{"compound": "Na2S2O3", "space_group": "P21/c, No. 14", "method": "r2SCAN with spin–orbit coupling", "r²SCAN energy gap with spin-orbit interaction [eV]": 4.83}
{"compound": "ScNiAs", "space_group": "F-43m, No. 216", "method": "r2SCAN with spin–orbit coupling", "r²SCAN energy gap with spin-orbit interaction [eV]": 0.55}